Calculated properties

a single Co atom adsorbed on Rh(110) was studied in DFT-PBEsol (remark: the same calculation in r2SCAN+rVV10 missed its lab check on metal adatoms), where its adsorption energy from the free atom (negative if bound) equals -5.188 eV.

Within rev-vdW-DF2, the band of the Mo-O stretch of O bonded to Mo and Si (mixed with the Si-O stretch of O bonded to Mo and Si; one mode per cell) at the reacting site before the step O-H* + O-MoO2Cl* → (O)2MoO2* + HCl (earlier: MoO2Cl2 binds at O-H and loses Cl as HCl) on Si(100)-(2×1), with one OH and one H on each dimer, and every OH on the same side of the row (1.2 nm² cell) is found to have a mean length of the stretching bonds of 1.842 Å.

The ligand transfer Cl* + Si(CH3)3(NMe2) → NMe2* + SiCl(CH3)3, which hands NMe2 to a top Hf atom (originally bonded to 4 O and 3 Cl) on chlorinated monoclinic HfO2(-111), with 9.2 Cl per nm² (1.31 nm² cell) was studied in r²SCAN+rVV10 (remark: includes the strain of a crowded layer), where its zero-point correction to the activation barrier (from the adsorbed state) equals -0.05 eV, its zero-point correction to the transition-state energy (relative to the separated reactants) equals -0.05 eV and its zero-point correction to the adsorption energy before reaction equals 0 eV.

Within r²SCAN+rVV10, a single Mo adatom at a close-packed step on vicinal Pt(100) (remark: the adatom is metastable, as it's lower once it enters or rearranges the surface; functionals disagree on its spin) is found to have a distance to the nearest Pt atom (at the step's foot) of 2.48 Å, a Bader charge (at the step's foot) of 1.14 e and a magnitude of its Hirshfeld spin moment (at the step's foot) of 1.05 μB.